First-principles data

formula; system; functional; result
transition state of the gas-phase protolysis MoCp2Cl2 + HI → MoCpCl2I + CpH; 2-step reaction in the singlet state, step 1; ωB97X-D3(BJ); "abs(ν_imag) 204 cm^-1; Mo–H bond length (additional bond between the reactants) 1.99 Å; MBO(Mo–H) for the additional bond between reactants 1 and 2 0.26; Hirshfeld group charge Q of the atoms originating from the first reactant 0.48 e"
Si(OCH3)3(CH2CH2CH3) + Si(OH)(OSiH3)3 → Si(OH)(OCH3)2(CH2CH2CH3) + Si(OCH3)(OSiH3)3 transition state (gas phase); "singlet path, step 1 of 2; second reactant: a molecular model of a lone silanol; surface modeled: silica"; ωB97X-D3(BJ); "abs(ν_imag) 66 cm^-1; Hirshfeld group charge Q of the atoms originating from the first reactant 0.11 e"
transition state of the gas-phase protolysis RuCp2 + PH3 → Ru(PH2)Cp + CpH; on the singlet potential energy surface; ωB97X-D3(BJ); "abs(ν_imag) 1378 cm^-1; Hirshfeld group charge Q of the atoms originating from the first reactant 0.03 e"
the transition state of the gas-phase ligand exchange Sc(Me-amd)Cp2 + SiH2Cl2 → ScCp2Cl + SiH2ClN(C(CH3)(NCH3))(CH3); "singlet path, step 1 of 2; Me-amd: N,N'-dimethylacetamidinate"; ωB97X-D3(BJ); "abs(ν_imag) 51 cm^-1; Sc–Si bond length (additional bond between the reactants) 3.04 Å; MBO(Sc–Si) for the additional bond between reactants 1 and 2 0.19; Sc–H bond length (additional bond between the reactants) 1.93 Å; MBO(Sc–H) for the additional bond between reactants 1 and 2 0.28; Hirshfeld group charge Q of the atoms originating from the first reactant 0.26 e"
the transition state of the gas-phase abstraction Ga(C2H5)3 + CF3 → Ga(C2H4)(C2H5)2 + CHF3; doublet path; ωB97X-D3(BJ); "abs(ν_imag) 1475 cm^-1; Hirshfeld group charge Q of the atoms originating from the first reactant 0.00 e; sum of atomic spin populations over the first reactant 0.49"
transition state in the aqueous cleavage of the Ti-N bond of Ti(NH2)3-NHTi(NH2)3 (a cluster model of a nitrogen-rich nitride of Ti) by OH⁻; "3 further explicit waters, etchant at 1 mol/L, hydrolysis; at this point: Ti-N breaks"; B3LYP-D4/C-PCM; magnitude of the unstable-mode frequency 124 cm^-1
TS of the oxidative addition Pt(CH3)2(CO)2(g) + H2O(g) → PtH(CH3)2(OH)(CO)2(g); on the singlet potential energy surface; ωB97X-D3(BJ); "abs(ν_imag) 1288 cm^-1; Hirshfeld group charge Q of the atoms originating from the first reactant 0.18 e"
MoF5 + SiHCl3 → Mo(SiCl3)F4 + HF silylation transition state in the gas phase; on the doublet potential energy surface; ωB97X-V; "abs(ν_imag) 1000 cm^-1; Mo–H bond length (additional bond between the reactants) 1.95 Å; MBO(Mo–H) for the additional bond between reactants 1 and 2 0.20; Mo–Cl bond length (additional bond between the reactants) 3.27 Å; MBO(Mo–Cl) for the additional bond between reactants 1 and 2 0.14; Hirshfeld group charge Q of the atoms originating from the first reactant -0.14 e"
TS of the oxidative addition IrCl3(g) + CH3OH(g) → IrH(CH3O)Cl3(g); reaction in the triplet state; ωB97X-D3(BJ); "abs(ν_imag) 1367 cm^-1; Hirshfeld group charge Q of the atoms originating from the first reactant -0.12 e; sum of atomic spin populations over the first reactant 1.73"
transition state of the gas-phase ligand exchange Pt(CH3)2(cod) + AlI3 → Pt(CH3)(cod)I + Al(CH3)I2; "singlet path; cod: 1,5-cyclooctadiene"; ωB97X-D3(BJ); "abs(ν_imag) 54 cm^-1; Hirshfeld group charge Q of the atoms originating from the first reactant 0.29 e"
transition state of the gas-phase ligand exchange Ir(hfac)(CO)2 + Zn(C2H5)2 → Ir(C2H5)(CO)2 + Zn(C2H5)(hfac); "singlet path; hfac: hexafluoroacetylacetonate"; ωB97X-D3(BJ); "abs(ν_imag) 131 cm^-1; Ir–Zn bond length (additional bond between the reactants) 2.56 Å; MBO(Ir–Zn) for the additional bond between reactants 1 and 2 0.25; Hirshfeld group charge Q of the atoms originating from the first reactant -0.02 e"
the first transition state in the aqueous cleavage of the Sn-O bond of Sn(OH)3-OGa(OH)2(H2O) (a cluster model of an oxide of In, Ga, Zn or Sn, such as IGZO or ITO) by H3PO4; "3 further explicit waters, etchant at 1 mol/L, a path on which the metal first binds the new group; at this point: Sn-O forms"; B3LYP-D4/C-PCM; magnitude of the unstable-mode frequency 56 cm^-1
TS of the protolysis GeCl2F2(g) + HF(g) → GeClF3(g) + HCl(g); on the singlet potential energy surface; ωB97X-D3(BJ); "abs(ν_imag) 533 cm^-1; Hirshfeld group charge Q of the atoms originating from the first reactant -0.04 e"
abstraction saddle point of the gas-phase reaction Nb(CH3)3Cl2 + CH3 → Nb(CH3)3Cl + CH3Cl; on the doublet potential energy surface; ωB97X-D3(BJ); "abs(ν_imag) 697 cm^-1; Nb–C bond length (additional bond between the reactants) 3.96 Å; MBO(Nb–C) for the additional bond between reactants 1 and 2 0.18; Hirshfeld group charge Q of the atoms originating from the first reactant -0.07 e; sum of atomic spin populations over the first reactant 0.48"
TS of the protolysis RhH(PF3)4(g) + HCl(g) → RhCl(PF3)4(g) + H2(g); on the singlet potential energy surface; ωB97X-D3(BJ); "abs(ν_imag) 581 cm^-1; Rh–H bond length (additional bond between the reactants) 1.97 Å; MBO(Rh–H) for the additional bond between reactants 1 and 2 0.23; P–Cl bond length (additional bond between the reactants) 2.83 Å; MBO(P–Cl) for the additional bond between reactants 1 and 2 0.29; Hirshfeld group charge Q of the atoms originating from the first reactant 0.34 e"
saddle point for the gas-phase GeH2(CH2CH3)2 + Zn(C2H5)2 → GeH(CH2CH3)3 + ZnH(C2H5) ligand-exchange reaction; on the singlet potential energy surface; ωB97X-D3(BJ); "abs(ν_imag) 242 cm^-1; Ge–Zn bond length (additional bond between the reactants) 2.59 Å; MBO(Ge–Zn) for the additional bond between reactants 1 and 2 0.27; Hirshfeld group charge Q of the atoms originating from the first reactant -0.01 e"
the transition state of the gas-phase oxidative addition Rh(C2H4)Cp + SiHCl3 → RhH(SiCl3)(C2H4)Cp; singlet path; ωB97X-D3(BJ); "abs(ν_imag) 162 cm^-1; Hirshfeld group charge Q of the atoms originating from the first reactant -0.04 e"
second transition structure for H2O2 oxidation of the In-P bond in water, InCl2(H2O)-PH2 cluster representing InP; "3 further explicit waters, etchant at 1 mol/L, multistep oxidation; at this point: In-O forms and H transfer"; B3LYP-D4/C-PCM; "magnitude of the unstable-mode frequency 991 cm^-1; interatomic distance r(In-O) for the developing bond 2.504 Å"
transition state of the gas-phase oxidative addition Ir(EtCp)(CO) + SiH2Cl2 → Ir(SiH2Cl)(EtCp)Cl(CO); reaction in the triplet state; ωB97X-D3(BJ); "abs(ν_imag) 83 cm^-1; Hirshfeld group charge Q of the atoms originating from the first reactant 0.36 e; sum of atomic spin populations over the first reactant 1.46"
third transition state in the aqueous cleavage of the Ti-O bond of Ti(OH)3-OSi(OH)3 (a cluster model of a silicate of Ti) by HF with H3O⁺; "3 further explicit waters, etchant at 1 mol/L, its parts already together, a path on which the metal first binds the new group; at this point: Ti-O breaks"; B3LYP-D4/C-PCM; magnitude of the unstable-mode frequency 57 cm^-1
the transition state of the gas-phase protolysis WOF2I2 + HI → WOFI3 + HF; singlet path; ωB97X-D3(BJ); "abs(ν_imag) 686 cm^-1; Hirshfeld group charge Q of the atoms originating from the first reactant -0.14 e"
first saddle point on the reaction path for V–O bond rupture by H3PO4 in water-solvated VO(OH)2-OVO(OH)2 (cluster model for V2O5); "3 further explicit waters, etchant at 1 mol/L, a path on which the metal first binds the new group; at this point: V-O forms"; B3LYP-D4/C-PCM; magnitude of the unstable-mode frequency 74 cm^-1
the transition state of the gas-phase oxidative addition Ru(C2H5)Cp(CO) + HF → RuH(C2H5)CpF(CO); singlet path; ωB97X-D3(BJ); "abs(ν_imag) 1039 cm^-1; Hirshfeld group charge Q of the atoms originating from the first reactant 0.22 e"
the transition state of the gas-phase abstraction MoHCp(CO)3 + Cl → MoCp(CO)3 + HCl; doublet path; ωB97X-D3(BJ); "abs(ν_imag) 616 cm^-1; Mo–Cl bond length (additional bond between the reactants) 2.90 Å; MBO(Mo–Cl) for the additional bond between reactants 1 and 2 0.57; Hirshfeld group charge Q of the atoms originating from the first reactant 0.31 e; sum of atomic spin populations over the first reactant 0.65"